DFT results

DFT-r2SCAN gives Rb$_3$KSn$_2$I$_{12}$ (P1) a mixing enthalpy with respect to P21/c K$_2$SnI$_6$ and P21/c Rb$_2$SnI$_6$ of 1.218 meV atom⁻¹.